DFT results

## freestanding (100)-oriented tetragonal ZrO2 (P42/nmc) thin film with a thickness of 8 cation layers, indexing cell 3.6 Å × 3.6 Å × 5.2 Å, O-to-NH substitution density of 1 per 37 Å² per side
r²SCAN on r²SCAN+rVV10 geometries results
remark: not checked against measurements; it may have no barrier to the lower form; only metastable
surface energy (mean of both faces, relative to the crystal and free NH3 and H2O at 0 K): 2.02 J/m²
energy relative to the bulk monoclinic (P21/c) phase and free NH3 and H2O at 0 K: 670.8 meV per cation

## free-standing (010)-oriented film of polar orthorhombic HfO2 (Pmn21, 5 cation layers thick), indexed with a = 3.4 Å, b = 5.1 Å, c = 3.8 Å, no adsorbates
r²SCAN on r²SCAN+rVV10 geometries results
remark: not checked against measurements
surface energy (mean of both faces): 1.60 J/m²
energy relative to the bulk monoclinic (P21/c) phase: 639.1 meV per cation
energy of the crystal that it was cut from relative to the bulk monoclinic (P21/c) phase: 125.0 meV per cation
magnitude of the difference between its faces' vacuum levels: 0.67 eV

## m-Hf0.5Zr0.5O2 (100) slab in vacuum (P21/c, 6 cation layers), alternating Hf/Zr planes, optimized in-plane lattice constants, areas from the as-cut cell, no adsorbates
LDA on r²SCAN+rVV10 geometries results
remark: not checked against measurements
surface energy (mean of both faces): 1.92 J/m²
energy relative to the bulk monoclinic (P21/c) phase: 546.6 meV per cation
magnitude of the difference between its faces' vacuum levels: 0.00 eV